Computed values

At the DFT (r2SCAN) level, the (N_O + H_i) complex in β-Ga2O3 in C2/m (on the O site with 3 Ga neighbours at a mean 1.91 Å, net spin 1 μB at charge +3 and 0 μB at charge +2, in a metastable form at charge +2) (remark: the pair isn't bound at some charges; from an extrapolated curve; such barriers missed their lab check, and real ones can be far lower) shows a Marcus barrier for electron capture in charge state +3 of 0.04 eV.

According to PBEsol on rescaled r2SCAN geometries (VASP), O_Sb at the (111) intrinsic stacking fault in AlSb in F-43m (charge +1, relative to its site in the bulk on the polar fault's lower-energy side) (remark: not checked against measurements; uncertain by about 0.005 eV from the potential step across the fault) has a relative energy of the site in a hexagonally stacked layer 0.5 Å from the fault centre towards the anion-terminated face of -0.039 eV and an E_site at d = 3.1 Å from the fault center (cation-face side, hexagonal layer) of -0.049 eV.

At the HSE06-D3(BJ)//r2SCAN+rVV10 level, the reaction Ru(dmbd)(CO)3 → Ru(dmbd)(CO)2* + CO (neutral ligand's displacement; dmbd = 2,3-dimethylbutadiene) on hydroxylated HfO2 (monoclinic) (-111), 2.3 terminal + 2.3 bridging OH/nm^2 (1.31 nm² cell) (remark: not checked against measurements; the barrier may be largely the molecule's release from another site) shows an activation energy from the adsorbed state of 1.73 eV, a saddle-point energy relative to the separated reactants of 0.63 eV, a reverse activation energy from the adsorbed products of 0.66 eV and an overall activation energy, largest rise from any state to a later one, with desorption included of 1.73 eV.

According to RPBE//r2SCAN+rVV10, the α-cristobalite SiO2(101) surface, reconstructed and NH2-decorated, after 4.9 HF/nm² have adsorbed (1.63 nm² cell) (remark: the surface is metastable, as it has a lower form) has an E_vac(modified) − E_vac(unmodified), each relative to the potential deep in the slab of -0.07 eV.

According to ωB97M-V/SMD//B3LYP-D4, F⁻ attack on a SiHF2-GeH3 cluster representing SiGe with Si–Ge bond rupture in aqueous medium (3 further explicit waters, etchant at 1 mol/L, associative path) (remark: this method missed its lab check; the change with temperature is unreliable; ωB97M-V's barriers for Ge and SiGe are far above those from measured etch rates) has a maximum Gibbs energy rise from the reactants or any minimum to a later transition state at 80 °C of 44.9 kJ/mol and a per-bond log10 TST rate (rate in s⁻¹) for 1 M etchant at T = 80 °C of 6.2.

According to PBE0-D3(BJ)/SMD//B3LYP-D4, the aqueous cleavage of the Sn-O bond of Sn(OH)3-OSn(OH)3 (a cluster model of SnO2) by H3PO4 (4 further explicit waters, etchant at 1 mol/L, a path on which the metal first binds the new group) (remark: this method missed its lab check; includes the metal's uptake of water; the metal may hold too few waters; forms with a further bridge, which can be much lower, were left out) has a free energy of the pre-reaction complex with respect to the isolated reactants at 25 °C of -93.9 kJ/mol, an activation free energy from the separated reactants to the first transition state (Sn–O bond formation) at 25 °C of -68.5 kJ/mol, a Gibbs free energy change from the separated reactants to the bond-intact intermediate bearing a new non-water ligand on the metal center at 25 °C of -107.0 kJ/mol and a ΔG(separated reactants → product complex) at 25 °C of -83.7 kJ/mol.

At the ωB97M-V//ωB97X-D3(BJ) level, Si(OCH3)4 + HCl → SiCl(OCH3)3 + CH3OH (gas-phase protonolysis) shows a H(products) − H(reactants) at 298 K of 11.5 kJ/mol, a Gibbs free energy change for the reaction at 100 °C and 1 bar of 3.6 kJ/mol, a Gibbs free energy change for the reaction at 200 °C and 1 bar of 0.9 kJ/mol, a Gibbs free energy change for the reaction at 300 °C and 1 bar of -1.9 kJ/mol and a Gibbs free energy change for the reaction at 400 °C and 1 bar of -4.7 kJ/mol.

According to DFT (r2SCAN), an O atom (bonded to 1 In and 2 Ga; 3.18 Å from the defect) at an O vacancy (charge +2; the missing O was bonded to 3 In and 1 Ga; nearest metals In at 2.4 Å, In at 2.5 Å, In at 2.5 Å, Ga at 2.5 Å and Ga at 3.2 Å) in amorphous In-Ga-Zn oxide (In:Ga:Zn = 1:4:1) (remark: such values missed their lab check; a learned potential made the glass; includes a lasting rearrangement of the glass) has a NQCC C_Q for ¹⁷O of 3.75 MHz and an EFG asymmetry parameter η of 0.88.

According to PBEsol ΔSCF on r2SCAN+rVV10 geometries, a surface Zn atom (bonded to 4 O, and to O of the adsorbate; 1.1 Å below the adsorbate-free surface's top heavy atom; one of 2 alike) beside the adsorbed product of the step OH* + MeOH → OMe* + H2O on hydroxylated wurtzite ZnO(0001) (5.6 bridging OH/nm²) (coverage 0.92 per nm²) (remark: the slab has an unscreened polarization field; the slab's own field lowers the top's lines by roughly 0.2 eV against the substrate's; its calibration, in a metal, may not carry over; the product may have lower forms) has a Zn 2p3/2 binding energy (referenced to the vacuum level of the adsorbate-free surface, calibrated to one measured line) of 1024.39 eV.

At the DFT (r2SCAN) level, an In atom (bonded to 6 O; 3.70 Å from the defect) at interstitial H (charge -1; as a hydroxyl; nearest metals Ga at 2.5 Å, Ga at 2.6 Å, In at 2.7 Å, In at 3.2 Å and Ga at 3.2 Å) in amorphous In-Ga-O with In:Ga = 1:2 (remark: such values missed their lab check, which had only other elements; a learned potential made the glass; metals trap two of the electrons, and in HSE06 such forms are almost never as stable as charge +1) shows an indium-115 quadrupolar coupling C_Q of -129 MHz and an EFG asymmetry parameter η of 0.37.

At the RPBE//rev-vdW-DF2 level, the reaction CuCl* + H* → Cu* + HCl* on Al/Cu-terminated θ-CuAl2(101) (remark: the saddle is only one stage's, and another may be higher; DFT didn't follow the whole path) shows an E_TS − E_IS, with the reactants adsorbed separately as the initial state of 1.50 eV.

According to DFT (r2SCAN), an O atom (neighbours Ga at 1.88 Å (which has 4 O), Ga at 1.89 Å (5 O), Ga at 1.92 Å (4 O); 2.36 Å from the defect) at interstitial H (charge -1; as H on metal; nearest metals Ga at 1.7 Å, Ga at 2.0 Å, In at 3.1 Å, In at 3.1 Å and In at 3.3 Å) in amorphous In-Ga oxide (In:Ga = 1:1) (remark: such values missed their lab check; a learned potential made the glass; usually not the lowest form at this charge) has a NQCC C_Q for ¹⁷O of 4.47 MHz and an EFG asymmetry parameter η of 0.31.

According to G0W0@ωB97X-D3(BJ)//ωB97X-D3(BJ), gaseous Cu(OH)(iPr-amd) (name: (N,N'-diisopropylacetamidinato)(hydroxo)copper) (remark: not checked against measurements) has an ionisation energy of occupied level 49, counted from the highest, degenerate levels grouped of 22.4 eV, an ionisation energy of occupied level 50, counted from the highest, degenerate levels grouped of 23.6 eV, an ionisation energy of occupied level 51, counted from the highest, degenerate levels grouped of 23.7 eV, an ionisation energy of occupied level 52, counted from the highest, degenerate levels grouped of 25.1 eV, an ionisation energy of occupied level 53, counted from the highest, degenerate levels grouped of 26.9 eV and an ionisation energy of occupied level 54, counted from the highest, degenerate levels grouped of 28.7 eV.

At the r2SCAN ΔSCF on r2SCAN+rVV10 geometries level, a Zr atom (bonded to 4 Cl, and to 3 N of the surface) of intact adsorbed ZrCl4 on fully NH-covered TiN(111), with NH on the N sites that continue the bulk lattice (coverage 1.08 per nm²) (remark: its lab check passed, but had no case like this; an idealized termination; its calibration, in a metal, may not carry over; less sure for a transition metal in a compound) shows a Zr 3d5/2 core-level binding energy relative to E_F (calibrated against one experimental peak) of 181.52 eV.

According to harmonic transition-state theory on rev-vdW-DF2, the reaction SiN(CH3)2* → N(CH3)2* + Si* on Mo/Si-terminated tetragonal MoSi2(110) (remark: this method missed its lab check on barriers) has a base-10 logarithm of the forward reaction rate constant in s⁻¹ at 200 °C of 7.3, a base-10 logarithm of the forward reaction rate constant in s⁻¹ at 300 °C of 8.4, a base-10 logarithm of the forward reaction rate constant in s⁻¹ at 400 °C of 9.1 and a log₁₀(k_−1/s⁻¹), reverse step, per site with θ = 1 for each reacting adsorbate, T = 300 °C of 6.8.

According to RPBE//r2SCAN+rVV10, the removal of one surface atom as CH4(g) on diamond(111), with one H on each top C atom, after adsorbing 2.3 H per nm² (0.88 nm² cell) (remark: not checked against measurements; a rebuilt layer, which a real surface needn't reach; an upper bound) has an energy cost of removal at the easiest site found, with any ligands abstracted from the surface of 2.30 eV.

According to DFT (r2SCAN), the P21/c monoclinic phase of Hf0.5Zr0.5O2 with Zn dopants on 3.12% of cation sites and W co-dopants on 3.12% (stress-free, one quasi-random Hf15Zr15ZnWO64 cell) (remark: not checked against measurements) has an energy referenced to the polar Pca21 structure of -50.8 meV per formula unit.

According to HSE06 (partly with r2SCAN force constants) + T-matrix, an Al_i center in β-Si3N4 (charge +3) (remark: not checked against measurements; the defect's scattering is probably a little low; a charged defect's resonance can depend on the cell's size; this method makes the pure crystal's conductivity far too high) has a minimum resonant phonon-scattering frequency, sharp or broad, from the phase shifts δ(ω) of 3.9 THz.

At the r2SCAN on r2SCAN+rVV10 geometries level, intact adsorbed TiBr4 on bare Ir(111) (coverage 0.98 per nm²) shows a work function with the adsorbate present of 5.46 eV.

According to r2SCAN on HSE06 geometries, C on N's site next to Li on Al's site in wurtzite AlN in P63mc (charge 0, spin 1/2, about Cs symmetry, nucleus: N with 4 Al at 1.88 to 1.92 Å, 3.3 Å from the atom with the most spin, mean of 2 alike) (remark: this charge is never the stable one; the sign means little, as η is near 1) has a quadrupolar coupling constant C_Q for nitrogen-14 of -0.52 MHz.

According to DFT (r2SCAN), an isolated [0001] wire in vacuum, 2.05 nm in diameter, of MoP in P-6m2 (73 atoms per repeat, as Mo37P36) (remark: magnetic here, unlike the bulk, perhaps spuriously) has a mean bond-length relaxation (d_relaxed − d_ideal)/d_ideal from the ideal cut of -0.7 % and a maximum internuclear distance across the wire of 19.4 Å.

At the hybrid DFT (HSE06) level, a single Ge atom adsorbed on a suspended 2H-MoSe2 monolayer (remark: not checked against measurements) shows a formation energy when neutral (from diamond-structure Ge) of 2.86 eV.

According to r2SCAN+rVV10, the reaction Si(SiH3)4(g) → Si(SiH3)3* + SiH3* (dissociative adsorption; Si(SiH3)3 goes to the Ge adatom and SiH3 to the Ge rest atom) at an adatom and the nearest rest atom (bare Ge and bare Ge) on clean adatom-covered Ge(111)-(2×2) surface (1.66 nm² cell) (remark: this method missed its lab check on barriers) has an activation energy from the adsorbed state of 0.51 eV, a saddle-point energy relative to the separated reactants of -0.06 eV, an E_a,rev of 1.54 eV and an energetic span δE, max(E_j − E_i) with state j after state i of 0.51 eV.

According to hybrid DFT (HSE06), the (Mo_In + H_i) complex in cubic In2O3 (on the In site with 6 O neighbours at a mean 2.19 Å, net spin 1 μB at charge +3 and 2 μB at charge +2) (remark: the pair isn't bound at some charges; the host also self-traps holes; such values missed their lab check) has an emission linewidth at 0 K for hole capture by the +2 charge state of 0.48 eV.

According to optB88-vdW//rev-vdW-DF2, adsorbed CH2OH on Al-terminated NiAl(100) (remark: the same calculation in rev-vdW-DF2 missed its lab check) has a ΔE_form with CH4, H2O and H2 gases as the energy reference of -0.06 eV.

At the r2SCAN ΔSCF level, an O atom (neighbours In at 2.07 Å (which has 5 O), In at 2.10 Å (6 O), In at 2.10 Å (5 O)) in amorphous indium gallium zinc oxide with an atomic ratio of In:Ga:Zn = 3:1:1 (defect-free, quenched sample 5) (remark: not checked against measurements; a learned potential made the glass) shows an O 1s core-level binding energy shift relative to the O average in the defect-free film of -0.62 eV.

According to G0W0@ωB97X-D3(BJ)//ωB97X-D3(BJ), gaseous SiFCl3 (name: trichlorofluorosilane) has an ionisation energy of occupied level 1, counted from the highest, degenerate levels grouped of 12.4 eV, an ionisation energy of occupied level 2, counted from the highest, degenerate levels grouped of 12.7 eV, an ionisation energy of occupied level 3, counted from the highest, degenerate levels grouped of 13.4 eV, an ionisation energy of occupied level 4, counted from the highest, degenerate levels grouped of 13.7 eV, an ionisation energy of occupied level 5, counted from the highest, degenerate levels grouped of 14.9 eV and an ionisation energy of occupied level 6, counted from the highest, degenerate levels grouped of 17.0 eV.

According to DD-PBE0 on r2SCAN geometries, an additional rhodium atom in the amorphous Si2N2O matrix (charge 0, mean over cells) (remark: not checked against measurements; a learned potential made the glass; the guest binds to a flaw of the glass in some cells; a lower path may be missing) has an activation barrier for moving 10 Å from the ground-state site of 2.37 eV.

According to DFT (r2SCAN), an O atom (bonded to 3 In and 1 Ga; 2.80 Å from the defect) at an O vacancy (charge +2; the missing O was bonded to 2 In and 1 Ga; nearest metals In at 2.0 Å, In at 2.1 Å, Ga at 2.4 Å, In at 2.9 Å and Ga at 3.4 Å) in amorphous In-Ga-O with In:Ga = 2:1 (remark: such values missed their lab check; a learned potential made the glass; includes a lasting rearrangement of the glass) has a NQCC C_Q for ¹⁷O of -3.03 MHz and an EFG asymmetry parameter η of 0.80.

At the hybrid DFT (HSE06) level, the (Al_Ge + Y_Ge) complex in quartz-type GeO2 (charge -1, spin 1/2, about C1 symmetry, nucleus: O with 1 Ge at 1.71 Å and 1 Al at 1.72 Å, 2.62 Å from the atom with the most spin) shows a p-orbital spin population in the atom's PAW sphere of 0.053 electrons.

At the harmonic transition-state theory on RPBE//rev-vdW-DF2 level, H2_ads + I_ads -> HI_ads + H_ads on Ti5Si3(0001) (mixed Si/Ti-terminated) (remark: the program warned about an electronic state; the barrier may be too low, as DFT didn't follow the whole path) shows a common logarithm of the rate constant of the forward reaction in s⁻¹ per site, at 200 °C and unit coverages of -15.1, a common logarithm of the rate constant of the forward reaction in s⁻¹ per site, at 300 °C and unit coverages of -10.4, a common logarithm of the rate constant of the forward reaction in s⁻¹ per site, at 400 °C and unit coverages of -7.1 and a log₁₀(k_−1/s⁻¹), reverse step, per site with θ = 1 for each reacting adsorbate, T = 300 °C of -0.6.

At the DFT (LDA) level, bismuth- and tantalum-doped TiO2 anatase (1 Bi and 1 Ta in place of titanium in 16 formula units) (lowest arrangement found, stress-free, space group P1, the ideal anatase cell's axes a ≤ b, single domain at 0 K and fixed strain) (remark: the same calculation in r2SCAN+rVV10 missed its lab check; the cell is polar, so this may be a frozen ferroelectric's response) shows a mean static dielectric constant ε_0 of 49.0, a static κ along the a axis of 40.9, an ε_b(0) of 80.8 and a c-axis static κ of 25.5.